First-principles data

At the r2SCAN+D3(BJ) level, a neutral S vacancy (next to 2 Cu and 2 Zr) in a sheet of Cu2ZrS3 (36-atom cell) (remark: doubtful) shows an electron affinity χ of 4.62 eV.
According to GGA-PBEsol, the (10-10) face of Tl2MnGeCl6 in R-3 (8.3 Å film) (remark: not the ground state) has an electron affinity χ of 3.51 eV.